Simulation summary

| crystal | space group | case | functional | lowest optical phonon at the zone centre (negative if imaginary) [cm⁻¹] |
|---|---|---|---|---|
| tin lead germanide SnPbGe2 | Pmm2 | biaxially strained by -1.6% in the (100) plane | PET-OMAD-S (machine-learned potential) | 32.01 |
| BiSbS3 | - | two-dimensional crystal | MACE-MPA-0 (machine-learned potential) | 42.82 |
| MgGaCH | P4/mmm | constrained to the MgAlCH lattice | GGA-PBEsol | 149.1 |
| NiAs-type RhTe | - | - | MACE-MPA-0 (machine-learned potential) | 56.40 |